ZrN [Fm-3m] (under a constant hydrostatic tension of 2 GPa, in shear on (110) along [1-10], other stresses relaxed, stress and strain counted from the hydrostatic state) was studied in r²SCAN (remark: past the first instability in r2SCAN), where its strain normal to the plane (at 14% shear strain) equals 3.2 %, its strain normal to the plane (at 17.5% shear strain) equals 5.1 %, its strain normal to the plane (at 21% shear strain) equals 7.1 % and its strain normal to the plane (at 24.5% shear strain) equals 9.1 %.
titania [P4_2/mnm] (rutile-type structure, in shear on (010) along [001], other stresses relaxed) was studied in r²SCAN (remark: past the first instability in r2SCAN), where its strain normal to the plane (at 38.5% shear strain) equals 6.8 %.
aluminum arsenide [F-43m] (in biaxial tension in (100), equal strains in the plane, free along its normal) was studied in r²SCAN, where its strain normal to the plane (at 0.8% biaxial strain) equals -0.8 %, its strain normal to the plane (at 2% biaxial strain) equals -1.9 %, its strain normal to the plane (at 4% biaxial strain) equals -4.0 %, its strain normal to the plane (at 6% biaxial strain) equals -6.1 %, its strain normal to the plane (at 8% biaxial strain) equals -8.4 % and its strain normal to the plane (at 10% biaxial strain) equals -10.7 %.
germanium(IV) nitride [P6_3/m] (β-Si3N4-type structure, in shear on (0001) along [-12-10], other stresses relaxed) was studied in r²SCAN, where its strain normal to the plane (at 21% shear strain) equals -2.0 %, its strain normal to the plane (at 24.5% shear strain) equals -2.8 % and its strain normal to the plane (at 24.9% shear strain) equals -3.0 %.
zinc(II) oxide [P6_3mc] (wurtzite structure, in biaxial tension in (0001), equal strains in the plane, free along its normal) was studied in r²SCAN, where its strain normal to the plane (at 0.8% biaxial strain) equals -0.8 %, its strain normal to the plane (at 2% biaxial strain) equals -2.1 %, its strain normal to the plane (at 4% biaxial strain) equals -4.5 %, its strain normal to the plane (at 5% biaxial strain) equals -5.9 %, its strain normal to the plane (at 5.5% biaxial strain) equals -6.8 % and its strain normal to the plane (at 6% biaxial strain) equals -7.8 %.
Within r²SCAN, barium fluoride [Fm-3m] (fluorite-type structure, in shear on (001) along [110], other stresses relaxed) (remark: past the first instability in r2SCAN) is found to have a strain normal to the plane (at 24.5% shear strain) of 1.8 %, a strain normal to the plane (at 28% shear strain) of 2.8 % and a strain normal to the plane (at 31.5% shear strain) of 4.1 %.
indium(III) arsenide [F-43m] (in shear on (001) along [100], other stresses relaxed) was studied in r²SCAN, where its strain normal to the plane (at 21% shear strain) equals 4.0 %, its strain normal to the plane (at 24.5% shear strain) equals 5.2 %, its strain normal to the plane (at 28% shear strain) equals 6.3 %, its strain normal to the plane (at 29.8% shear strain) equals 6.9 % and its strain normal to the plane (at 30.6% shear strain) equals 7.9 %.
titanium disilicide [Cmcm] (C49 structure, axes a < c < b, in shear on (010) along [100], other stresses relaxed) was studied in r²SCAN (remark: past the first instability in r2SCAN), where its strain normal to the plane (at 21% shear strain) equals 4.6 %, its strain normal to the plane (at 22.8% shear strain) equals 5.2 % and its strain normal to the plane (at 24.5% shear strain) equals 5.3 %.
cobalt aluminide [Pm-3m] (in shear on (123) along [-1-11], other stresses relaxed) was studied in r²SCAN, where its strain normal to the plane (at 21% shear strain) equals 3.9 %, its strain normal to the plane (at 24.5% shear strain) equals 4.5 %, its strain normal to the plane (at 28% shear strain) equals 5.1 %, its strain normal to the plane (at 31.5% shear strain) equals 5.5 % and its strain normal to the plane (at 35% shear strain) equals 5.6 %.
LN [R3c] (LiNbO3-type structure, in biaxial tension in (11-20), equal strains in the plane, free along its normal) was studied in r²SCAN, where its strain normal to the plane (at 0.8% biaxial strain) equals -0.5 %, its strain normal to the plane (at 2% biaxial strain) equals -1.2 %, its strain normal to the plane (at 4% biaxial strain) equals -2.2 % and its strain normal to the plane (at 6% biaxial strain) equals -3.0 %.
Within r²SCAN, titanium mononitride [Fm-3m] (in shear on (111) along [1-10], other stresses relaxed) is found to have a strain normal to the plane (at 1.4% shear strain) of 0.0 %, a strain normal to the plane (at 3.5% shear strain) of 0.1 %, a strain normal to the plane (at 7% shear strain) of 0.5 %, a strain normal to the plane (at 10.5% shear strain) of 1.1 %, a strain normal to the plane (at 14% shear strain) of 1.9 % and a strain normal to the plane (at 17.5% shear strain) of 2.9 %.
Within r²SCAN, ruthenium monosilicide [Pm-3m] (under a constant hydrostatic pressure of 8 GPa, in shear on (110) along [001], other stresses relaxed, stress and strain counted from the hydrostatic state) is found to have a strain normal to the plane (at 1.4% shear strain) of 0.0 %, a strain normal to the plane (at 3.5% shear strain) of 0.0 %, a strain normal to the plane (at 7% shear strain) of 0.4 % and a strain normal to the plane (at 10.5% shear strain) of 1.0 %.